{"formula": "half-Heusler TaRhSn", "case": "temperature: 900, doping: 20", "xc": "a constant relaxation time in r2SCAN with spin-orbit coupling", "n-type Seebeck coefficient S (CRTA, n = 10²⁰ cm⁻³, T = 900 K) [μV K⁻¹]": -233, "S (p-type, 10²⁰ cm⁻³, 900 K, constant τ) [μV K⁻¹]": 474}